Relaxed structures from a DFT study of Te on As's site at the Ga core of the perfect 60° dislocation in GaAs (F-43m)

They can include metastable forms and reference structures, such as a clean host or a free molecule. Learned potentials proposed many of the starting structures, and made any amorphous part.

The defect in the dipole's cell (As287Ga288Te, charge -1), relaxed in r2SCAN:
576
Lattice="18.9511 -19.7375 -0.8986 22.6495 19.7375 0.508 0 0 16.0337" pbc="T T T"
As 24.8 -0.421 -0.242
As 22.995 -3.71 -0.005
Ga 18.328 -2.879 -0.009
Ga 25.288 -2.854 -0.008
Ga 23.174 -6.172 0.134
As 16.094 -3.755 0.082
Te 30.364 -3.41 0.14
As 20.652 -16.858 0.21
Ga 23.029 -16.029 0.207
As 23.187 -13.564 0.234
As 25.594 -10.29 0.228
Ga 20.925 -9.453 0.219
As 20.869 -6.993 0.157
As 27.922 -6.954 0.202
Ga 16.264 -6.195 0.221
Ga 16.139 -16.022 0.269
As 16.281 -13.571 0.327
Ga 25.55 -12.778 0.252
Ga 18.584 -12.736 0.265
As 18.622 -10.283 0.265
Ga 27.939 -9.472 0.271
Ga 30.294 -6.196 0.295
Ga 14.066 -9.481 0.386
As 14.009 -7.059 0.39
Ga 11.644 -3.019 0.416
As 11.138 -0.645 0.384
As 11.783 -10.29 0.514
Ga 33.182 -2.669 0.543
Ga 9.474 -6.37 0.623
As 7.161 -7.048 0.73
As 9.471 -3.988 0.746
As 40.449 -0.431 0.666
As 33.574 -0.247 0.733
Ga 35.977 0.475 0.684
As 36.482 2.892 0.838
Ga 5.173 -2.855 0.88
Ga 32.131 3.968 1.013
Ga 34.442 7.041 0.964
As 5.713 -0.44 1.075
Ga 8.135 0.329 1.068
Ga 1.213 0.445 1.05
As 8.823 2.74 1.137
As 32.128 6.358 1.067
As 29.896 3.11 1.165
Ga 29.813 10.282 1.17
Ga 11.357 3.444 1.27
As 11.315 5.995 1.253
Ga 13.651 6.914 1.336
Ga 27.559 7.082 1.254
As 13.66 9.435 1.283
As 27.52 9.501 1.267
Ga 25.333 13.593 1.348
Ga 25.441 3.751 1.411
As 18.404 6.151 1.413
As 25.31 6.195 1.357
Ga 20.709 6.982 1.409
As 20.67 9.444 1.384
Ga 16.005 10.26 1.358
Ga 22.973 10.285 1.358
As 16.079 12.75 1.364
As 23.029 12.741 1.388
Ga 18.438 13.56 1.407
As 25.508 16.043 1.426
As 14.442 -0.545 1.541
As 16.251 2.833 1.465
As 23.206 2.865 1.504
Ga 18.552 3.685 1.493
As 18.649 16.023 1.472
Ga 21.018 16.871 1.477
As 21.351 -0.439 1.742
Ga 16.669 0.385 1.665
Ga 23.604 0.425 1.728
As 28.258 -0.316 1.774
As 19.51 -3.717 2.017
As 26.557 -3.664 2.042
Ga 21.782 -2.879 1.974
Ga 30.289 0.886 2.038
Ga 14.928 -2.929 2.068
Ga 19.545 -16.021 2.223
Ga 22.04 -12.737 2.24
As 22.089 -10.271 2.226
Ga 24.418 -9.459 2.224
As 17.417 -7.014 2.225
As 24.38 -6.983 2.155
Ga 19.694 -6.171 2.154
Ga 26.705 -6.144 2.193
As 17.211 -16.876 2.26
As 19.711 -13.563 2.262
Ga 15.18 -12.728 2.347
As 29.117 -10.329 2.297
Ga 17.481 -9.459 2.275
Ga 28.842 -2.699 2.268
As 15.197 -10.294 2.375
As 31.492 -6.917 2.35
Ga 12.868 -6.265 2.412
As 12.747 -3.853 2.398
Ga 10.638 -9.521 2.541
Ga 33.876 -6.135 2.462
As 10.612 -7.124 2.599
As 34.091 -3.654 2.576
Ga 36.514 -2.855 2.599
As 37.01 -0.423 2.682
Ga 39.38 0.427 2.681
Ga 6.074 -6.206 2.759
Ga 8.461 -3.095 2.793
Ga 32.58 0.729 2.789
As 6.16 -3.775 2.859
Ga 35.464 3.788 2.867
As 35.539 6.212 2.947
As 2.282 -0.412 3.05
As 33.17 3.089 2.986
As 9.048 -0.729 3.095
Ga 4.656 0.437 3.079
As 5.209 2.863 3.107
Ga 7.655 3.615 3.138
Ga 30.992 7.118 3.095
Ga 28.763 3.912 3.181
As 7.759 6.106 3.163
As 28.713 6.32 3.241
Ga 10.139 6.88 3.238
As 30.964 9.519 3.151
As 12.669 2.702 3.311
Ga 12.493 10.291 3.278
Ga 26.393 10.31 3.288
As 26.425 12.745 3.335
Ga 13.144 0.234 3.425
As 26.592 2.929 3.421
Ga 14.987 3.632 3.429
As 14.879 6.117 3.363
As 21.88 6.162 3.417
Ga 17.205 6.962 3.405
Ga 24.158 7.012 3.366
As 17.183 9.439 3.371
As 24.111 9.461 3.354
Ga 19.51 10.263 3.389
As 19.578 12.729 3.409
Ga 21.906 13.569 3.403
Ga 24.443 16.894 3.447
As 19.762 2.859 3.521
Ga 22.035 3.705 3.494
As 22.111 16.026 3.471
As 17.891 -0.446 3.716
Ga 20.149 0.412 3.707
Ga 27.028 0.516 3.734
As 24.809 -0.426 3.77
As 22.995 -3.71 4.009
Ga 18.328 -2.879 4
Ga 25.293 -2.867 4.014
Ga 23.174 -6.172 4.145
As 16.094 -3.755 4.09
As 20.652 -16.858 4.219
Ga 23.029 -16.027 4.216
As 23.19 -13.561 4.243
As 25.602 -10.281 4.237
Ga 20.925 -9.453 4.228
As 20.868 -6.993 4.166
As 27.951 -6.929 4.214
Ga 16.264 -6.194 4.229
As 30.35 -3.442 4.2
Ga 16.132 -16.028 4.278
As 16.279 -13.575 4.336
Ga 25.553 -12.771 4.261
Ga 18.582 -12.738 4.274
As 18.622 -10.284 4.274
Ga 27.948 -9.449 4.281
Ga 30.287 -5.992 4.306
Ga 14.066 -9.48 4.395
As 14.009 -7.059 4.398
Ga 11.643 -3.02 4.423
As 11.138 -0.646 4.392
As 11.783 -10.289 4.522
Ga 32.896 -2.715 4.54
Ga 9.474 -6.37 4.631
As 7.161 -7.049 4.738
As 40.447 -0.431 4.678
As 33.544 -0.304 4.742
Ga 35.945 0.454 4.694
As 9.47 -3.988 4.754
As 36.474 2.877 4.848
Ga 5.174 -2.855 4.889
Ga 32.132 3.97 5.024
Ga 34.441 7.043 4.973
As 5.714 -0.44 5.084
Ga 8.136 0.33 5.078
Ga 1.212 0.445 5.061
As 8.824 2.74 5.146
As 32.128 6.36 5.076
As 29.896 3.114 5.169
Ga 29.813 10.282 5.178
Ga 11.357 3.445 5.279
As 11.315 5.996 5.263
Ga 13.651 6.913 5.347
Ga 27.559 7.081 5.263
As 13.662 9.432 5.3
As 27.52 9.5 5.276
Ga 25.441 3.753 5.42
As 18.404 6.151 5.422
As 25.309 6.197 5.366
Ga 20.709 6.983 5.417
As 20.67 9.444 5.393
Ga 16.005 10.265 5.368
Ga 22.973 10.285 5.367
As 23.03 12.741 5.398
As 16.071 12.754 5.378
Ga 18.432 13.557 5.417
Ga 25.333 13.593 5.357
As 25.509 16.043 5.436
As 14.441 -0.545 5.55
As 16.251 2.833 5.475
As 23.207 2.864 5.511
Ga 18.551 3.685 5.502
As 18.656 16.019 5.494
Ga 21.021 16.87 5.491
As 21.352 -0.438 5.75
Ga 16.669 0.386 5.674
Ga 23.606 0.423 5.733
As 28.268 -0.353 5.773
As 19.507 -3.717 6.025
As 26.596 -3.654 6.048
Ga 21.779 -2.879 5.984
Ga 30.282 0.881 6.021
Ga 14.927 -2.929 6.076
Ga 28.945 -2.762 6.129
Ga 19.542 -16.021 6.232
Ga 22.04 -12.735 6.248
As 22.09 -10.27 6.234
Ga 24.42 -9.455 6.231
As 17.416 -7.015 6.233
As 24.383 -6.979 6.163
Ga 19.693 -6.171 6.162
Ga 26.707 -6.132 6.19
As 17.208 -16.878 6.269
As 19.711 -13.563 6.27
As 29.119 -10.321 6.303
Ga 17.48 -9.46 6.283
As 31.479 -6.89 6.329
Ga 15.179 -12.73 6.355
As 15.196 -10.295 6.384
Ga 12.868 -6.265 6.42
As 12.746 -3.854 6.407
Ga 10.637 -9.521 6.55
Ga 33.856 -6.118 6.474
As 34.037 -3.638 6.537
As 10.612 -7.124 6.608
Ga 36.469 -2.857 6.595
As 36.994 -0.428 6.69
Ga 39.368 0.425 6.69
Ga 6.075 -6.206 6.767
Ga 8.463 -3.095 6.801
Ga 32.569 0.722 6.777
As 6.162 -3.776 6.867
Ga 35.46 3.786 6.873
As 33.168 3.081 6.993
As 35.538 6.21 6.954
As 9.049 -0.729 7.104
As 2.283 -0.413 7.058
Ga 4.657 0.437 7.087
As 5.209 2.864 7.116
Ga 7.655 3.617 7.147
Ga 30.992 7.117 7.104
Ga 28.763 3.906 7.19
As 7.761 6.109 7.17
As 28.714 6.315 7.249
Ga 10.139 6.887 7.246
As 30.963 9.519 7.16
As 12.669 2.703 7.32
Ga 12.488 10.318 7.279
Ga 26.393 10.31 7.296
As 26.426 12.745 7.344
Ga 13.144 0.234 7.433
As 26.594 2.921 7.424
Ga 14.986 3.633 7.438
As 14.879 6.117 7.373
As 21.88 6.162 7.425
Ga 17.205 6.964 7.414
Ga 24.157 7.014 7.373
As 17.182 9.441 7.381
As 24.112 9.462 7.363
Ga 19.509 10.263 7.399
As 19.576 12.728 7.418
Ga 21.904 13.568 7.412
As 19.761 2.859 7.529
Ga 22.035 3.705 7.5
As 22.112 16.024 7.484
Ga 24.443 16.893 7.458
As 17.89 -0.446 7.723
Ga 20.147 0.412 7.713
Ga 27.038 0.504 7.724
As 24.812 -0.426 7.774
As 23.002 -3.708 8.011
Ga 18.324 -2.88 8.006
Ga 25.305 -2.866 8.005
Ga 23.173 -6.17 8.149
As 16.091 -3.756 8.098
As 20.652 -16.858 8.227
Ga 23.03 -16.026 8.224
As 25.604 -10.278 8.244
Ga 20.924 -9.453 8.236
As 20.868 -6.993 8.174
As 27.954 -6.922 8.216
Ga 16.263 -6.195 8.237
As 30.339 -3.434 8.186
Ga 16.127 -16.031 8.286
As 16.277 -13.578 8.344
As 23.191 -13.56 8.251
Ga 25.554 -12.769 8.269
Ga 18.58 -12.74 8.282
As 18.621 -10.285 8.281
Ga 27.949 -9.44 8.286
Ga 30.295 -5.983 8.298
Ga 14.066 -9.481 8.403
As 14.009 -7.059 8.406
Ga 11.644 -3.019 8.432
As 11.138 -0.645 8.401
As 11.783 -10.29 8.53
Ga 32.881 -2.731 8.529
Ga 9.474 -6.37 8.64
As 7.162 -7.048 8.747
As 40.445 -0.432 8.683
As 33.518 -0.31 8.745
Ga 35.926 0.448 8.701
As 9.471 -3.988 8.763
Ga 5.176 -2.855 8.898
As 36.469 2.871 8.855
Ga 32.133 3.967 9.029
Ga 34.441 7.041 8.98
As 5.715 -0.44 9.092
Ga 8.137 0.33 9.086
Ga 1.21 0.445 9.068
As 32.128 6.358 9.083
As 8.824 2.74 9.154
As 29.897 3.112 9.18
Ga 29.813 10.282 9.186
Ga 11.357 3.447 9.287
As 11.316 5.998 9.27
Ga 27.56 7.08 9.269
As 13.658 9.442 9.301
As 27.521 9.499 9.284
Ga 25.44 3.753 9.419
As 18.404 6.151 9.43
As 25.31 6.196 9.371
Ga 13.65 6.921 9.354
Ga 20.709 6.982 9.425
As 20.67 9.443 9.401
Ga 16.002 10.272 9.376
Ga 22.973 10.285 9.375
As 23.03 12.74 9.405
As 16.066 12.76 9.382
Ga 18.426 13.56 9.424
Ga 25.334 13.592 9.365
As 25.513 16.042 9.444
As 16.251 2.832 9.482
As 23.206 2.865 9.517
Ga 18.551 3.686 9.509
As 18.635 16.023 9.49
Ga 21.006 16.87 9.495
As 14.441 -0.545 9.558
Ga 16.668 0.385 9.682
Ga 23.603 0.424 9.732
As 21.349 -0.439 9.754
As 28.264 -0.345 9.776
As 19.505 -3.718 10.03
As 26.586 -3.654 10.049
Ga 21.775 -2.879 9.981
Ga 14.927 -2.929 10.085
Ga 28.93 -2.756 10.104
Ga 30.275 0.889 10.063
Ga 19.541 -16.022 10.239
As 22.09 -10.27 10.242
Ga 24.419 -9.456 10.237
As 17.416 -7.015 10.241
As 24.381 -6.98 10.169
Ga 19.692 -6.171 10.169
Ga 26.704 -6.132 10.187
As 17.207 -16.878 10.276
As 19.71 -13.563 10.278
Ga 22.04 -12.736 10.256
As 29.118 -10.321 10.309
Ga 17.48 -9.46 10.291
As 31.475 -6.886 10.333
Ga 15.179 -12.729 10.363
As 15.196 -10.295 10.392
Ga 12.868 -6.265 10.429
As 12.747 -3.854 10.416
Ga 33.853 -6.117 10.48
As 34.023 -3.636 10.54
Ga 10.638 -9.521 10.558
As 10.612 -7.124 10.616
Ga 36.461 -2.857 10.598
As 36.993 -0.429 10.692
Ga 39.368 0.425 10.694
Ga 6.075 -6.206 10.775
Ga 8.463 -3.095 10.81
Ga 32.572 0.724 10.792
As 6.162 -3.776 10.876
Ga 35.462 3.786 10.879
As 33.17 3.083 11.001
As 35.538 6.21 10.962
As 9.05 -0.729 11.112
As 2.283 -0.413 11.064
Ga 4.657 0.437 11.094
As 5.21 2.864 11.123
Ga 30.993 7.117 11.111
Ga 7.656 3.618 11.154
Ga 28.765 3.91 11.197
As 7.761 6.109 11.178
As 30.963 9.518 11.168
As 12.67 2.703 11.327
As 28.714 6.318 11.258
Ga 10.14 6.887 11.252
Ga 12.486 10.321 11.283
Ga 26.393 10.309 11.304
Ga 13.145 0.234 11.442
As 26.589 2.936 11.428
Ga 14.987 3.632 11.445
As 14.88 6.116 11.377
As 21.881 6.162 11.433
Ga 17.205 6.964 11.421
Ga 24.158 7.012 11.381
As 17.182 9.441 11.386
As 24.112 9.46 11.371
Ga 19.51 10.263 11.405
As 19.576 12.729 11.422
As 26.427 12.744 11.352
Ga 21.904 13.568 11.419
As 19.762 2.859 11.536
Ga 22.035 3.705 11.507
As 22.113 16.024 11.483
Ga 24.444 16.893 11.462
As 17.89 -0.446 11.731
Ga 20.148 0.412 11.72
Ga 27.016 0.524 11.708
As 24.801 -0.423 11.777
As 22.984 -3.712 12.014
Ga 18.327 -2.879 12.015
Ga 25.276 -2.864 11.989
As 16.093 -3.755 12.107
As 20.652 -16.858 12.234
Ga 23.029 -16.027 12.231
Ga 20.924 -9.454 12.243
As 20.867 -6.994 12.182
As 27.949 -6.93 12.216
Ga 16.264 -6.194 12.246
Ga 23.172 -6.173 12.155
As 30.334 -3.435 12.162
Ga 16.131 -16.028 12.294
As 23.19 -13.561 12.259
Ga 25.553 -12.771 12.276
Ga 18.581 -12.739 12.29
As 18.621 -10.284 12.29
As 25.602 -10.281 12.251
Ga 27.948 -9.449 12.293
Ga 30.281 -5.987 12.299
As 16.278 -13.576 12.352
Ga 14.066 -9.48 12.411
As 14.009 -7.059 12.415
Ga 11.644 -3.019 12.441
As 11.139 -0.646 12.41
As 11.783 -10.289 12.539
Ga 32.889 -2.714 12.539
Ga 9.474 -6.37 12.648
As 40.447 -0.431 12.687
Ga 35.947 0.453 12.707
As 7.162 -7.049 12.755
As 9.471 -3.988 12.772
As 33.543 -0.305 12.75
Ga 5.175 -2.855 12.905
As 36.473 2.876 12.863
Ga 32.134 3.97 13.036
Ga 34.442 7.043 12.988
As 5.715 -0.44 13.1
Ga 8.136 0.33 13.094
Ga 1.212 0.445 13.074
As 32.128 6.36 13.092
As 8.824 2.74 13.162
As 29.897 3.115 13.189
Ga 29.813 10.282 13.195
Ga 11.357 3.445 13.295
As 11.316 5.996 13.277
Ga 27.561 7.08 13.279
As 13.662 9.434 13.3
As 27.521 9.499 13.293
Ga 25.44 3.753 13.433
As 18.405 6.15 13.438
As 25.31 6.197 13.381
Ga 13.652 6.914 13.358
Ga 20.71 6.982 13.434
As 20.67 9.444 13.409
Ga 16.004 10.269 13.382
Ga 22.973 10.284 13.383
As 23.03 12.74 13.413
As 16.068 12.758 13.386
Ga 18.43 13.558 13.43
Ga 25.333 13.592 13.372
As 16.252 2.832 13.491
As 23.205 2.866 13.527
Ga 18.552 3.685 13.518
As 18.65 16.021 13.483
As 25.51 16.043 13.451
Ga 21.017 16.87 13.496
As 14.442 -0.545 13.567
Ga 16.67 0.385 13.691
Ga 23.602 0.426 13.742
As 21.349 -0.438 13.764
As 28.241 -0.291 13.766
Ga 28.795 -2.7 13.934
As 19.507 -3.717 14.041
As 26.529 -3.668 14.043
Ga 21.778 -2.878 13.995
Ga 30.292 0.882 14.039
Ga 14.929 -2.929 14.094
Ga 19.545 -16.021 14.247
Ga 24.418 -9.46 14.245
As 17.416 -7.014 14.25
As 24.378 -6.984 14.179
Ga 19.693 -6.171 14.179
Ga 26.704 -6.149 14.186
As 17.211 -16.876 14.284
As 19.711 -13.563 14.287
Ga 22.04 -12.737 14.264
As 22.088 -10.271 14.25
As 29.118 -10.327 14.317
Ga 17.48 -9.46 14.299
As 31.492 -6.911 14.317
Ga 15.18 -12.729 14.371
As 15.196 -10.295 14.4
Ga 12.868 -6.265 14.437
As 12.748 -3.853 14.424
Ga 33.872 -6.129 14.495
As 34.08 -3.643 14.519
Ga 10.638 -9.521 14.567
As 10.613 -7.124 14.625
Ga 36.508 -2.855 14.597
As 37.009 -0.423 14.7
Ga 39.38 0.427 14.702
Ga 6.074 -6.206 14.784
Ga 8.462 -3.095 14.818
Ga 32.585 0.722 14.783
As 6.161 -3.775 14.884
Ga 35.462 3.787 14.886
As 33.168 3.084 15.009
As 35.538 6.211 14.971
As 9.049 -0.729 15.12
As 2.282 -0.413 15.073
Ga 4.656 0.437 15.102
As 5.209 2.863 15.131
Ga 30.993 7.118 15.121
Ga 7.655 3.615 15.162
Ga 28.765 3.907 15.209
As 7.76 6.106 15.186
As 30.963 9.519 15.176
As 12.669 2.702 15.336
As 28.714 6.316 15.268
Ga 10.139 6.882 15.261
Ga 12.494 10.296 15.285
Ga 26.393 10.31 15.312
Ga 13.145 0.234 15.45
As 26.591 2.931 15.442
As 14.879 6.117 15.386
As 21.881 6.161 15.442
Ga 17.205 6.962 15.429
Ga 24.158 7.012 15.391
As 17.182 9.439 15.393
As 24.112 9.46 15.38
Ga 19.51 10.263 15.414
As 19.577 12.729 15.43
As 26.426 12.745 15.36
Ga 21.905 13.569 15.426
As 19.762 2.858 15.546
Ga 14.987 3.632 15.453
Ga 22.035 3.705 15.518
As 22.11 16.026 15.492
Ga 24.442 16.893 15.471
As 17.892 -0.446 15.741
Ga 20.15 0.412 15.732
Ga 27.017 0.517 15.747
